First-principles data

Lu4O3(PO4)2 in P1 was studied in DFT (PBE), where its formation energy per atom equals -3.0 eV/atom.
YCu3(OH)6Cl3 in P-3m1 was studied in DFT (r2SCAN), where its formation energy per atom equals -1.4 eV/atom.
double perovskite Ba2LuNbO6 was studied in DFT (r2SCAN), where its formation energy per atom equals -3.4 eV/atom.
Within r²SCAN+U, WO2 in P42/mnm is found to have a formation energy per atom of -2.0 eV/atom. As measured, WO2 (monoclinic, P21/c) has a formation enthalpy of -590 kJ/mol.
Within hybrid DFT (HSE06), TlTaS3 in P63mc is found to have a formation energy per atom of -0.8 eV/atom.
Na2TeO3 in Cc was studied in r²SCANh, where its formation energy per atom equals -1.5 eV/atom. As measured, Na2TeO3 (P21/c) has a formation enthalpy of -1.733 eV/atom.
TiVO4 in I-4m2 was studied in DFT (r2SCAN), where its formation energy per atom equals -2.9 eV/atom.
NbBr4 in I4122 (without spin polarization) was studied in r²SCAN+rVV10, where its formation energy per atom equals -1.0 eV/atom.
Cs2CeO3 in Cmc21 was studied in DFT (r2SCAN), where its formation energy per atom equals -2.5 eV/atom.
Within DFT (r2SCAN), Os2Al in I4/mmm is found to have a formation energy per atom of -0.1 eV/atom.
Mn6FeOsIr2 in I41md was studied in DFT (r2SCAN), where its formation energy per atom equals -0.2 eV/atom.
Within DFT (r2SCAN), MnCoAs in Pnma is found to have a formation energy per atom of -0.2 eV/atom.
MoOs in Pm-3m was studied in DFT (r2SCAN), where its formation energy per atom equals 0.4 eV/atom.
Sr2MnIrO6 in Cmc21 was studied in DFT (r2SCAN), where its formation energy per atom equals -2.2 eV/atom.
KCuCl3 in Cmcm was studied in r²SCAN+rVV10, where its formation energy per atom equals -1.4 eV/atom. In experiments on KCuCl3 (P21/c), the formation enthalpy is -667 kJ/mol (single crystal, 298.15 K).
BaYFe4O7 in P21 was studied in r²SCAN+U, where its formation energy per atom equals -2.2 eV/atom.
Li2FeAlO4 in I-42m was studied in DFT (r2SCAN), where its formation energy per atom equals -2.4 eV/atom.
CaAl2Cl8 in C2/c was studied in r²SCAN+rVV10, where its formation energy per atom equals -2.1 eV/atom.
K4Cu4Fe3S8 in I222 was studied in DFT (r2SCAN), where its formation energy per atom equals -0.9 eV/atom.
Within PBE+U, Hg2Fe3O2F7 in C2/m is found to have a formation energy per atom of -2.1 eV/atom.
La2FeCrO6 in P21/c was studied in r²SCAN+rVV10, where its formation energy per atom equals -3.0 eV/atom.
MnCo in R-3m was studied in DFT (r2SCAN), where its formation energy per atom equals 0.0 eV/atom.
Within DFT (PBE), K3VSe4 in Cmc21 is found to have a formation energy per atom of -1.0 eV/atom.
Within DFT (r2SCAN), CoCrN2 in Pna21 is found to have a formation energy per atom of -0.3 eV/atom.